Simulation summary

- SrNb(PO₄)₂ (C2/m): r²SCAN G-modulus 39.5 GPa, elastic modulus 99.6 GPa, Poisson's ratio 0.26, crystallographic density Dx 3.75 g cm⁻³, B 61.4 GPa, universal anisotropy 1.2
- double perovskite Cs₂BiCuCl₆ (Fm-3m): r²SCAN+rVV10 volume 28 A^3/atom
- CrPd₃ (I4/mmm): r²SCAN DOS(EF) 1.02 per eV per atom
- YGa6Al5 (Cmmm): r²SCAN real dielectric function ε1(633 nm) -40, ε″(633 nm) 36
- Cu2ZnGaS4 (I-42m): r²SCAN sulfur electric field gradient (Vzz) 5.33 ×10²¹ V/m², asymmetry parameter of the electric field gradient at S 0.16, modulus of the sulfur nuclear quadrupole coupling e²Qq/h 8.94 MHz, highest NQR transition frequency for S 4.49 MHz
- KSbBr₆ (P4₂/m), Sb-121 Moessbauer spectrometry: r²SCAN+rVV10 δ(Sb) relative to InSb 2.64 mm/s, Sb quadrupole coupling constant -1.07 mm/s, antimony electric field gradient (Vzz) 2.44 ×10²¹ V/m², asymmetry parameter of the electric field gradient at Sb 0.06
- Sr₂Ir₅Ge₄ (Fmmm): r²SCAN reflectivity for light of wavelength 450 nm 43 %, reflectivity for light of wavelength 550 nm 51 %, reflectivity for light of wavelength 633 nm 57 %, reflectivity for light of wavelength 650 nm 58 %
- CaGaTeO₆ (P-31c): r²SCAN modulus of the oxygen nuclear quadrupole coupling e²Qq/h 4.87 MHz, highest NQR transition frequency for O 1.38 MHz